Computed values

r2SCAN+D3(BJ) gives Bi substituting for Hf (site 1 of 2) in Hf4TaSe10 (P-3m1) (6.25% Bi) a density of states within about 0.4 eV of the Fermi energy of 0.210 states/eV per atom. r2SCAN+D3(BJ) predicts that Au substituting for Cu (4-fold site) in Sr2AgCu3As4 (C222) (1 in 9) has a density of states within about 0.4 eV of the Fermi energy of 0.326 states/eV per atom. r2SCAN gives Nb substituting for Zr in ZrWO4 (I41/amd) (1 in 4) a density of states within about 0.4 eV of the Fermi energy of 0.802 states/eV per atom. PBEsol+D3(BJ) gives gold gallium antimonide (Au8Ga2Sb) (C2/m) (remark: doubtful: the k-mesh, or the interpolation on it, may be too coarse) a density of states within about 0.4 eV of the Fermi energy of 0.305 states/eV per atom. HISS gives a substitutional bismuth impurity at the tin site in Sc-Ru-Rh-Sn compound Sc4RuRh2Sn (R-3m) (1 in 4) a density of states within about 0.4 eV of the Fermi energy of 0.323 states/eV per atom. v2-sregTM predicts that a neutral interstitial hydrogen atom in Sr-Ca-Al-Sn compound Sr3Ca2Al5Sn (P-6m2) (33-atom cell) has a density of states within about 0.4 eV of the Fermi energy of 0.440 states/eV per atom. r2SCAN predicts that Heusler ScPd2Al (Fm-3m) has a density of states within about 0.4 eV of the Fermi energy of 0.479 states/eV per atom. v2-sregTM gives a substitutional iron impurity at the cobalt site (site 4 of 4) in Ir-Co compound IrCo (R3m) (25% Fe) (remark: not the ground state) a density of states within about 0.4 eV of the Fermi energy of 1.149 states/eV per atom, a near-E_F spin polarization of -18.20 %, a total spin magnetic moment of the cell of 8.006 μ_B and a largest single-site spin moment (m_max) of 2.534 μ_B. LDA predicts that hafnium tungsten silicide (HfWSi) (Pnma) has a density of states within about 0.4 eV of the Fermi energy of 0.409 states/eV per atom. r2SCAN predicts that a neutral In vacancy (site 2 of 3) in In3NAsSb (Cm) (36-atom cell) has a density of states within about 0.4 eV of the Fermi energy of 0.156 states/eV per atom. OFR2 predicts that the Au-Ag compound Au2Ag (Fddd) has a density of states within about 0.4 eV of the Fermi energy of 0.297 states/eV per atom. rVV10 gives a substitutional antimony impurity at the sulfur site (site 1 of 3) in Ta4MoS3Se7 (Cm) (1 in 9) a density of states within about 0.4 eV of the Fermi energy of 0.580 states/eV per atom. HSE06 predicts that the Nb-Ni compound Nb3Ni (Pm-3n) has a density of states within about 0.4 eV of the Fermi energy of 0.826 states/eV per atom. r2SCAN gives a neutral vacancy on the nitrogen sublattice (site 1 of 3) in tungsten molybdenum nitride (WMo5N3) (P3m1) (36-atom cell) a density of states within about 0.4 eV of the Fermi energy of 0.600 states/eV per atom. r2SCAN predicts that Ge substituting for Al in Ti3Cu4Al (Pmm2) (1 in 4) has a density of states within about 0.4 eV of the Fermi energy of 0.590 states/eV per atom. PBEsol gives a neutral vacancy on the bismuth sublattice in Ti-Bi compound Ti3Bi (C2) (32-atom cell) a density of states within about 0.4 eV of the Fermi energy of 1.146 states/eV per atom.